| formula | system | method | remark | total Bader charge of the atoms that came from the gas (at the transition state) [e] | total Bader charge of the atoms that came from the gas (with the products adsorbed) [e] |
|---|---|---|---|---|---|
| a-SiO2 (4.1 F/nm²) | etch step (*O)2SiF2 + H2O(g) → (*O)SiF2(OH) + *OH (H2O breaking the Si-O back bond), at the Si that starts bonded to F at 1.56, F at 1.58, O at 1.60 and O at 1.61 Å, whose 1.61 Å bond breaks, 1.45 nm² cell | r²SCAN+rVV10 | one patch of a glass that a learned potential made; one site of one small amorphous model; the surface is metastable, as it has a lower form; charges from the smooth valence density | -0.03 | -0.10 |